Simulation summary

trigonal ZrICl (P3m1, #156) / PBE+D3 / volume 25 Å³/atom
tetragonal Zn2GeSiAs4 (I-4, #82) / r2SCAN+rVV10 / hole mass in the heaviest direction 0.37 mₑ / holes' distance to the next band at their edge 0.08 eV / electrons' least distance to the next band, among the states near their edge 0.56 eV / holes' least distance to the next band, among the states near their edge 0.01 eV / distance from the electrons' edge to the other spin's 0.00 eV / distance from the holes' edge to the other spin's 0.00 eV
tetragonal intermetallic NaTmTl2 (P4/mmm, #123) / r2SCAN / volume 26 Å³/atom
orthorhombic intermetallic Y3Co4Ga7 (Immm, #71) / r2SCAN / volume 16 Å³/atom